Within r²SCAN+U, Ba4Mn3Po(PO4)8 in #2 (remark: the magnetic order is undecided) is found to have a magnetic moment of 0.06 μB per atom.